DFT results

[rev-vdW-DF2] Ru(CH3C(CH2)C(CH2)CH2)(CO)3 adsorbed on Ru(10-15) (remark: some starts fell apart, so it may be short-lived): minimum Ru-Ru bond length between adsorbate and surface = 2.67 Å, d_min(C–Ru), adsorbate C to surface Ru = 2.05 Å, d_min(O–Ru), adsorbate O to surface Ru = 2.35 Å, maximum Ru-C bond length within the adsorbate = 2.21 Å, d_max(C-C) within the adsorbate = 1.51 Å, maximum C-O bond length within the adsorbate = 1.26 Å
[HSE06] Sm-doped m-ZrO2 (P21/c), 18.8 cat% Sm, with 4.69% compensating O vacancies, stress-free, Zr26Sm6O61 SQS supercell, one configuration: mean static dielectric constant at fixed strain = 19.2, lowest eigenvalue of the clamped static dielectric tensor = 17.0, ε_2^S (static, ε_1^S ≤ ε_2^S ≤ ε_3^S, principal values) = 19.8, largest principal static relative permittivity ε^S = 20.9
[HSE06 on r²SCAN geometries] amorphous In-Zn oxide (In:Zn = 1:3), H atom (neighbours Zn at 1.64 Å (which has 3 O), In at 1.95 Å (5 O); nearest O at 2.73 and 2.74 Å) at an O vacancy holding one H (charge +1; as H on metal; the missing O was bonded to 2 In and 1 Zn; nearest metals Zn at 1.8 Å, In at 2.1 Å, Zn at 2.7 Å, In at 2.7 Å and Zn at 2.9 Å) (remark: such values missed their lab check, which had only other elements; a learned potential made the glass; includes a lasting rearrangement of the glass): C_Q (e²qQ/h) of ²H = 0.078 MHz, electric field gradient asymmetry parameter = 0.08
[HSE06 + transition-state theory with a kT/h prefactor] SiO2 on Si0.75Ge0.25(001) pseudomorphic to Si, Si dangling bond (backed by two Si and one Ge, a model of the Pb1 centre) near the interface, 1.0 Å into the Si0.75Ge0.25 from interface 1, total charge +1, reaction: Si-H + H on an anion → bare Si + H2 (remark: one path at one site in one model; the H2 is bound to the site; the reactants have a lower arrangement; this method missed its lab check): base-10 logarithm of the zero-point-corrected forward rate in s⁻¹ at 125 °C = 10.4, base-10 logarithm of the zero-point-corrected forward rate in s⁻¹ at 400 °C = 11.7
[PBEsol] polar orthorhombic (Pca21) ZrO2 with Sn on 12.5% of the cation sites, stress-free, one quasi-random Zr28Sn4O64 cell, uniform polarization reversal through the tetragonal structure (remark: not checked against measurements): ferroelectric switching barrier = 36.7 meV per formula unit, total energy change on polarization reversal with the dopant configuration frozen = 0.1 meV per formula unit, P_sp (half the switching charge along c) = 49.9 μC cm⁻²
[r²SCAN] 3C-SiC (F-43m) with Sn on 3.12% of the C sites (1.5×10²¹ cm⁻³), periodic array of neutral dopants, at the undoped r2SCAN lattice, no spin-orbit coupling (remark: not checked against measurements): host-band free-carrier count per dopant = 0.00
[transition-state theory on rev-vdW-DF2//r²SCAN+rVV10] geminal-silanol-terminated α-quartz SiO2(0001) (9.7 OH nm⁻²), etch step (*O)2SiF2 + FNO(g) → (*O)SiF3 + *ONO (FNO breaking the Si-O back bond), 1.44 nm² surface cell (remark: r2SCAN+rVV10 missed its lab check on barriers; a lower path may exist): log₁₀[r(1 Torr, 25 °C)/s⁻¹] for reaction from the gas phase (r per free site) = -11.6, log₁₀[r(1 Torr, 250 °C)/s⁻¹] for reaction from the gas phase (r per free site) = -6.5, log₁₀[r(1 Torr, 600 °C)/s⁻¹] for reaction from the gas phase (r per free site) = -3.6, log base 10 of the per-second reaction rate constant of the adsorbed species at 25 °C = -6.6, log base 10 of the per-second reaction rate constant of the adsorbed species at 250 °C = 0.9, log base 10 of the per-second reaction rate constant of the adsorbed species at 600 °C = 4.8
[rev-vdW-DF2//r²SCAN+rVV10] Si(110), H-capped at every top Si atom, with Cl in place of 9.6 H per nm², reaction H(surface) + 1/2 Cl2(g) → Cl(surface) + 1/2 H2(g), 1.25 nm² surface cell (remark: r2SCAN+rVV10 missed its lab check on metals): coverage-averaged reaction energy, 0 → this coverage = -1.47 eV